Calculated properties

Within DFT-r2SCAN, a B dopant on a C site in trigonal CMg2NTi4 (P-3m1) (on 1 of 4 sublattice sites) is found to have an electronic DOS in a window of about ±0.4 eV centered on the Fermi energy of 0.666 states/eV per atom.
BaSrFe2O6 (P4/mmm) was studied in PBEsol+SOC, where its electronic DOS in a window of about ±0.4 eV centered on the Fermi energy equals 0.263 states/eV per atom, its highest spin magnetic moment among all atomic sites equals 2.906 μ_B and its maximum on-site orbital magnetic moment (absolute value) equals 0.027 μ_B.
Within DFT-PBEsol, a neutral Ag-on-Ti antisite in tetragonal AgAlRuTi (I-4m2) (36 atoms per supercell) is found to have an electronic DOS in a window of about ±0.4 eV centered on the Fermi energy of 0.510 states/eV per atom.
An Al dopant on a B site in tetragonal Ag2BBaSe4 (I-42m) (on 1 of 4 sublattice sites) was studied in r²SCAN+SOC, where its electronic DOS in a window of about ±0.4 eV centered on the Fermi energy equals 0.339 states/eV per atom.